[r²SCAN+rVV10] GaMg2NaTe4 [I-42m], (103)-oriented surface: surface energy = 0.48 J m-2
[r²SCAN+rVV10] Sn5GeO12 [Pmmm], (131)-oriented surface: surface energy = 1.70 J m-2
[DFT (r2SCAN)] Ni2Pt2Zn3Ge [P4/mmm], (103) surface, no spin: surface energy = 1.32 J m-2
[r²SCAN+rVV10] Mg9Sb2Te6 [P-42m], (110)-oriented surface: surface energy = 0.46 J m-2
[DFT (PBEsol)] IrPt3Si2 [P-4m2], (001) surface: surface energy = 2.20 J m-2
[DFT (r2SCAN)] InY3N [Pm-3m], (210)-oriented surface: surface energy = 1.49 J m-2
[DFT (r2SCAN)] YCu4Au [F-43m], (210) surface: surface energy = 1.64 J m-2
[DFT (r2SCAN)] AgCu3I4 [I-42m], (103) surface (remark: perhaps lowered by a distortion): surface energy = 0.16 J m-2
[r²SCAN+U+rVV10] TlFeCO6Te [P1], (10-1)-oriented surface (remark: may be polar): surface energy = 0.45 J m-2
[r²SCAN+rVV10] Ag2S3 [Fdd2], (131)-oriented surface: surface energy = 0.39 J m-2
[DFT (r2SCAN)] Be2Mo [Fd-3m], (111)-oriented surface: surface energy = 3.06 J m-2
[DFT (r2SCAN)] TiTlSbO6 [P312], (11-22)-oriented surface: surface energy = 1.05 J m-2